r²SCAN predicts that an Ir(Sn) center in ordered inverse spinel zinc orthostannate (space group P4₁22, No. 91) (remark: the spin is unsure) has a local moment on the Ir atom (charge 0, in its PAW sphere) of 0.69 μB.
r2SCAN+rVV10 predicts that an Ir(Ge) center in cristobalite-like germanium diselenide (space group I4̄2d, No. 122) (remark: the spin is unsure) has a local moment on the Ir atom (charge -2, in its PAW sphere) of 0.30 μB.